niobium(III) nitride (P6_3mc) / DFT-LDA (remark: doubtful: it includes the strain energy of another functional's geometry) / E − E(P63/mmc, form 1) 291.5 meV/atom